* Al4TeSeS2 (P3m1), at 3 GPa: PET-OMAD-S+D3(BJ) (machine-learned potential) (remark: without LO-TO splitting) highest optical phonon frequency at Γ 491 cm⁻¹
* CaLaAlO4 (I4mm): MACE-MPA-0 (machine-learned potential) (remark: without LO-TO splitting) highest optical phonon frequency at Γ 679 cm⁻¹